Calculations on Sc4NiPt3Cu4Sn4 in P-43m, No. 215 (under biaxial strain of +2% in the (001) plane) with PET-OMat-S (machine-learned potential) yield an energy relative to the unstrained cell of 1.960 meV/atom and a mean in-plane stress, positive in tension of 0.979 GPa.
With rev-vdW-DF2, we obtain for Sc2CdGeO5 in P3m1 (on the lattice of Sc2ZnGeO5) a median energy of the optical transitions of 5.798 eV.
Calculations on Nb5Ag in Cmmm, No. 65 (under uniaxial strain of -1.6% in the [001] direction) with r²SCAN yield a density of states within about 0.2 eV of the Fermi level of 0.920 states/eV per atom, an energy relative to the unstrained cell of 2.605 meV/atom and a uniaxial stress, positive in tension of -2.787 GPa.
Calculations on C4H5N3Se in P-1, No. 2 (using the C4H5N3S cell parameters) with GLLB-SC (remark: doubtful) yield a hole mass (harmonic mean over directions) of 3.358 m_e.
Calculations on BaBiSe2F in P4/nmm, No. 129 (under uniaxial strain of +1.5% in the [110] direction) with HSE06 yield a lattice constant a of 4.287 Å, a lattice constant c of 14.89 Å, a density of 6.351 g/cm³, a mean distance to the nearest neighbour of 2.706 Å, a shortest distance from F to its first shell of neighbours of 2.650 Å and a longest distance from F to its first shell of neighbours of 2.650 Å.
With r²SCAN, we obtain for HgPbSSe in P2/m, No. 10 (at 1.5 gigapascals) a calculated band gap of 0.00 eV.
Calculations on SrAuAl in Pnma, No. 62 with r²SCAN yield a density of 7.315 g/cm³, a mean distance to the nearest neighbour of 2.840 Å, a lattice constant a of 7.637 Å, a lattice constant b of 4.703 Å, a lattice constant c of 7.876 Å and a mean distance from the Sr site to its 16 nearest neighbours of 3.497 Å.
With r²SCAN, we obtain for Co3Ru7 in C2/m (on the lattice of Co3Ni7) a density of states within about 0.2 eV of the Fermi level of 0.773 states/eV per atom.
Calculations on C4H12Br6O4Ta2 in P-1, No. 2 (under biaxial strain of -1.5% in the (001) plane) with rVV10 yield an energy relative to the unstrained cell of 0.727 meV/atom and a mean in-plane stress, positive in tension of -0.551 GPa.
Calculations on CaSbSe3 in R-3, No. 148 with rev-vdW-DF2 yield a hole mass (harmonic mean over directions) of 1.182 m_e.
With N12, we obtain for Sc2VNiO6 in P21/c, No. 14 (remark: doubtful: it includes the strain energy of another functional's geometry) an energy of formation of -2.50 eV per atom.
With PBEsol, we obtain for Ni3AuC in Pm-3m, No. 221 a bulk modulus of 234 GPa.